DFT results

Rh6Ti2H (Fm-3m)
functional: r²SCAN
interband ε2 (0.5 eV): 11
interband ε2 (0.75 eV): 41
interband ε2 (1 eV): 45
interband ε2 (1.25 eV): 36
interband ε2 (1.5 eV): 40
interband ε2 (2 eV): 46

PtPd2Mg3Y3 (P-62m)
functional: r²SCAN
interband ε2 (3 eV): 7.3
interband ε2 (5 eV): 5.3

Pt8LaCaB2 (P6/mmm)
functional: r²SCAN
interband ε2 (3 eV): 15
interband ε2 (5 eV): 5.9

Pt5Mg4Y (P4/mmm)
functional: r²SCAN
interband ε2 (3 eV): 7.2
interband ε2 (5 eV): 5.9

In2Cu3NiHf2 (P3m1)
functional: r²SCAN
interband ε2 (0.5 eV): 46
interband ε2 (0.75 eV): 34
interband ε2 (1 eV): 26
interband ε2 (1.25 eV): 21
interband ε2 (1.5 eV): 17
interband ε2 (2 eV): 21

Pd5Ta (Cmmm)
functional: r²SCAN
interband ε2 (3 eV): 24
interband ε2 (5 eV): 6.7

MoSi2-type Pd2Hf
functional: r²SCAN
interband ε2 (3 eV): 13
interband ε2 (5 eV): 14

Al3Au4AgCa2 (P-4m2)
functional: r²SCAN
interband ε2 (3 eV): 4.2
interband ε2 (5 eV): 5.3

RuNi2CoLa8 (P2/m)
functional: r²SCAN
interband ε2 (0.5 eV): 46
interband ε2 (0.75 eV): 38
interband ε2 (1 eV): 38
interband ε2 (1.25 eV): 32
interband ε2 (1.5 eV): 26
interband ε2 (2 eV): 19

ScHf2Zr4Ti (P4/mmm)
functional: r²SCAN
interband ε2 (3 eV): 13
interband ε2 (5 eV): 7.1

MoW5Ta6 (Immm)
functional: r²SCAN
interband ε2 (3 eV): 17
interband ε2 (5 eV): 21

Pd12CuSn3 (P4/mmm)
functional: r²SCAN
interband ε2 (3 eV): 11
interband ε2 (5 eV): 6.2

AlAu6Cu5 (P2/m)
functional: r²SCAN
interband ε2 (0.5 eV): 68
interband ε2 (0.75 eV): 45
interband ε2 (1 eV): 21
interband ε2 (1.25 eV): 12
interband ε2 (1.5 eV): 7.1
interband ε2 (2 eV): 6.5

AlZnHf6 (P4/mmm)
functional: r²SCAN
interband ε2 (0.5 eV): 70
interband ε2 (0.75 eV): 52
interband ε2 (1 eV): 55
interband ε2 (1.25 eV): 46
interband ε2 (1.5 eV): 34
interband ε2 (2 eV): 27

CeCoSi (P4/nmm)
functional: r²SCAN
interband ε2 (0.5 eV): 33
interband ε2 (0.75 eV): 27
interband ε2 (1 eV): 30
interband ε2 (1.25 eV): 27
interband ε2 (1.5 eV): 25
interband ε2 (2 eV): 19

PdBiTe (P2_13)
functional: r2SCAN+rVV10
interband ε2 (0.5 eV): 61
interband ε2 (0.75 eV): 39
interband ε2 (1 eV): 28
interband ε2 (1.25 eV): 30
interband ε2 (1.5 eV): 29
interband ε2 (2 eV): 21

Sc6ZnSe5 (C2/m)
functional: r²SCAN
interband ε2 (3 eV): 5.7
interband ε2 (5 eV): 8.1

ZnMg11Y (C2/m)
functional: r²SCAN
interband ε2 (3 eV): 6.3
interband ε2 (5 eV): 1.3

TiZrSc (P-6m2)
functional: r²SCAN
interband ε2 (3 eV): 15
interband ε2 (5 eV): 7.6

Pt5Ca (P6/mmm)
functional: r²SCAN
interband ε2 (3 eV): 11
interband ε2 (5 eV): 5.5

SnFe3 (Pmmn)
functional: r²SCAN
interband ε2 (3 eV): 15
interband ε2 (5 eV): 7.2

GaZn2PdMg (Cmcm)
functional: r²SCAN
interband ε2 (0.5 eV): 41
interband ε2 (0.75 eV): 37
interband ε2 (1 eV): 38
interband ε2 (1.25 eV): 36
interband ε2 (1.5 eV): 25
interband ε2 (2 eV): 26

NbTi2C3 (Pnma)
functional: r²SCAN
interband ε2 (0.5 eV): 24
interband ε2 (0.75 eV): 10
interband ε2 (1 eV): 8.5
interband ε2 (1.25 eV): 8.0
interband ε2 (1.5 eV): 8.1
interband ε2 (2 eV): 10

Ga2RhV (Fm-3m)
functional: r²SCAN
interband ε2 (3 eV): 10
interband ε2 (5 eV): 9.4

PbNb3S6 (P63/mcm)
functional: r²SCAN
interband ε2 (3 eV): 8.7
interband ε2 (5 eV): 14

Bi2Sc2Ba2P (I4/mmm)
functional: r2SCAN+rVV10
interband ε2 (3 eV): 11
interband ε2 (5 eV): 7.0

In4Bi5 (C2/m)
functional: r2SCAN+rVV10
interband ε2 (0.5 eV): 230
interband ε2 (0.75 eV): 114
interband ε2 (1 eV): 67
interband ε2 (1.25 eV): 42
interband ε2 (1.5 eV): 27
interband ε2 (2 eV): 11

SrZn2Al4 (Cmmm)
functional: r²SCAN
interband ε2 (3 eV): 15
interband ε2 (5 eV): 2.5

Au (R-3m)
functional: r²SCAN
interband ε2 (3 eV): 7.8
interband ε2 (5 eV): 4.4

Hf2PdSi2 (Immm)
functional: r²SCAN
interband ε2 (0.5 eV): 24
interband ε2 (0.75 eV): 32
interband ε2 (1 eV): 25
interband ε2 (1.25 eV): 22
interband ε2 (1.5 eV): 16
interband ε2 (2 eV): 15

ZrAl2Sr3O9 (P-3m1)
functional: r²SCAN
interband ε2 (0.5 eV): 20
interband ε2 (0.75 eV): 4.7
interband ε2 (1 eV): 1.1
interband ε2 (1.25 eV): 0.61
interband ε2 (1.5 eV): 0.61
interband ε2 (2 eV): 0.45

Ni2TaZr (Amm2)
functional: r²SCAN
interband ε2 (3 eV): 18
interband ε2 (5 eV): 13